{"compound": "TiSi2C3", "space_group": "I-4m2", "system": "neutral Ti vacancy, 54-atom cell", "method": "DFT-r2SCAN", "remark": "doubtful", "net spin moment of the cell [μB]": 2}
{"compound": "Cu2GaAlO4", "space_group": "P-3m1", "system": "neutral Cu-on-Ga antisite, under -1.2% of biaxial strain in the (0001) plane, 32-atom cell", "method": "PBE+D3", "remark": "doubtful", "net spin moment of the cell [μB]": 0.109, "largest spin moment on one atom [μB]": 0.055}
{"compound": "hexagonal MgS", "space_group": "P6₃mc", "system": "nitrogen replacing sulfur (site 4 of 4), 1 in 24", "method": "DFT-PBEsol", "net spin moment of the cell [μB]": 1, "largest spin moment on one atom [μB]": 0.449}
{"compound": "orthorhombic ZnMg₃O₄", "space_group": "Cmmm", "system": "neutral magnesium vacancy (site 2 of 2), 32-atom cell", "method": "PBEsol+D3", "net spin moment of the cell [μB]": 2, "largest spin moment on one atom [μB]": 0.258}
{"compound": "Rb3InS3", "space_group": "C2/m", "system": "Pb substituting for In, 1 in 4", "method": "DFT-PBEsol", "net spin moment of the cell [μB]": 0.998, "largest spin moment on one atom [μB]": 0.128}
{"compound": "tetragonal Ge₅SiN₈", "space_group": "I-4", "system": "bismuth replacing germanium (site 2 of 2), 10% Bi", "method": "revPBE+D3(BJ)", "remark": "doubtful: the moment doesn't fit the electron count, so bands are partly filled on this k-mesh", "net spin moment of the cell [μB]": 0.778, "largest spin moment on one atom [μB]": 0.113}
{"compound": "WTi3O8", "space_group": "Cmmm", "system": "neutral Ti vacancy (site 1 of 2), 24-atom cell", "method": "DFT-r2SCAN", "net spin moment of the cell [μB]": 0.000, "largest spin moment on one atom [μB]": 0.000}
{"compound": "tetragonal ZnMgO₂", "space_group": "P-4m2", "system": "copper replacing magnesium, 1 in 8", "method": "DFT (LDA)", "net spin moment of the cell [μB]": 0.999, "largest spin moment on one atom [μB]": 0.549}
{"compound": "Na3BiO4", "space_group": "P2/c", "system": "Ge substituting for Bi, 1 in 4", "method": "DFT-r2SCAN", "net spin moment of the cell [μB]": 1, "largest spin moment on one atom [μB]": 0.413}
{"compound": "rhombohedral AlInZnS₄", "space_group": "R3m", "system": "tin replacing indium, 1 in 4", "method": "PBE+D3(BJ)", "remark": "doubtful", "net spin moment of the cell [μB]": 0.275, "largest spin moment on one atom [μB]": 0.058}
{"compound": "sillimanite (Al2SiO5)", "space_group": "Pnma", "system": "N substituting for O (next to 1 Si), 1 in 20", "method": "DFT (LDA)", "net spin moment of the cell [μB]": 1, "largest spin moment on one atom [μB]": 0.759}
{"compound": "SiC", "space_group": "P-6m2", "system": "Ga substituting for Si (site 1 of 2), 1 in 18", "method": "rev-vdW-DF2", "remark": "doubtful: the moment doesn't fit the electron count, so bands are partly filled on this k-mesh", "net spin moment of the cell [μB]": 0.705, "largest spin moment on one atom [μB]": 0.042}